compound & space group & method & B$_{0}$ [GPa] \\
\hline
orthorhombic La-Mg-In compound La$_{3}$Mg$_{2}$In & Cmmm, No. 65 & r2SCAN meta-GGA & 38 \\
orthorhombic Sr-Ag-Zn compound SrAgZn$_{2}$ & Pmn2$_{1}$, No. 31 & r2SCAN meta-GGA & 45 \\